orthorhombic Al1 B4 Hf1 (Pmmm); RPBE (remark: doubtful: it includes the strain energy of another functional's geometry); enthalpy of formation -0.45 eV per atom
monoclinic C12 Fe5 Sm2 Y6 (C2/m); DFT (PBE); enthalpy of formation -0.19 eV per atom
stishovite (SiO2) (P42/mnm); r2SCAN meta-GGA (remark: doubtful: it includes the strain energy of another functional's geometry); enthalpy of formation -2.92 eV per atom; vs experimental value: formation enthalpy -3.0207 eV/atom (stishovite, 298 K)
trigonal Al3 As2 Sb1 (P3m1); DFT (PBEsol); enthalpy of formation -0.30 eV per atom
orthorhombic C1 N1 Nb1 Ta1 (Pmm2); rVV10; enthalpy of formation -0.71 eV per atom
orthorhombic C4 Co1 Sc3 (Immm); DFT (PBEsol) (remark: doubtful: it includes the strain energy of another functional's geometry); enthalpy of formation -0.53 eV per atom
GaAlP2 (P3m1); PBE+D3; enthalpy of formation -0.57 eV per atom
monoclinic ordered Hf$_{0.75}$Ti$_{0.25}$Se$_2$ (C2/m); vdW-DF-cx; enthalpy of formation -1.20 eV per atom
HfNF (F-43m); PET-MAD-S 1.6+D3(BJ) (machine-learned potential); enthalpy of formation -2.64 eV per atom
trigonal As5 Ga6 N1 (P3m1); PBEsol+D3(BJ) (remark: doubtful: it includes the strain energy of another functional's geometry); enthalpy of formation -0.19 eV per atom
trigonal C2 Ge1 Ta1 (P3m1), P3m1 ordering, 12% unlike pairs; r2SCAN meta-GGA; enthalpy of formation 0.12 eV per atom
tetragonal Ni10 Si2 Tm1 (P4/nmm); DFT (PBE); enthalpy of formation -0.45 eV per atom
Zn4Bi2S (P4/mmm); MACE-MPA-0 (machine-learned potential); enthalpy of formation 0.20 eV per atom
rhombohedral Eu1 Mg2 Pd9 (R-3m); PBE+U; enthalpy of formation -0.41 eV per atom
monoclinic As1 Ga4 N3 (Cm); r2SCAN meta-GGA; enthalpy of formation -0.31 eV per atom
hexagonal I1 P1 Ta1 (P-6m2), P-6m2 ordering, 5% unlike pairs; PET-MAD-S 1.6 (machine-learned potential) (remark: doubtful: it includes the strain energy of another functional's geometry); enthalpy of formation -0.27 eV per atom